formula & space group & system & theory & result \\
\hline
Al$_4$Ni$_3$Ag intermetallic & R$\bar{3}$m & - & PBE & average volume per atom 14 Å^3/atom \\
MgCuO3 & R-3, no. 148 & (0001) facet, 18.2 Å film & r2SCAN & average distance from each atom to its closest neighbor 1.909 angstrom; geometric slab thickness excluding atomic radii 15.86 angstrom; minimum distance between any two atoms 1.831 angstrom \\
In3GaAs4 & R3m & Si substituting for Ga, 1 in 4 & r2SCAN & a-axis length 4.256 angstrom; unit-cell edge length c 41.58 angstrom; average bond length at the dopant site (4 nearest neighbors) 2.475 angstrom; lattice volume change on a per-atom basis 0.354 % \\
aluminum nitride (AlN) & F$\bar{4}$3m & (110) slab, t$_{film}$ = 9.3 Å & PBEsol & surface energy per unit area 2.4 J m-2 \\